zinc-blende CdS (space group F-43m) by SCAN → hole effective mass (harmonic mean over directions) 0.335 mₑ; vs measured: CdS (P63mc): hole mass = 0.8 m_e (density-of-states)
trigonal Rb2PtC2 (space group P-3m1, no. 164), on the lattice of Cs2PtC2 by HSE06@PBE → theoretical minimum direct band gap 1.689 eV
3C-SiC (space group F-43m), +3% biaxial strain in the (110) plane by GGA-PBE → electron effective mass m* 0.30 mₑ; vs measured: unstrained SiC (zincblende, F-43m): electron mass = 0.31 m_e
trigonal ordered Cd0.5Hg0.5Te (space group P3m1, no. 156) by PET-OMAD-S (machine-learned potential) → B0 40 GPa